AM05 run on NiCu4 [R-3m] (remark: doubtful: it includes the strain energy of another functional's geometry) finished: formation energy = 0.00 eV per atom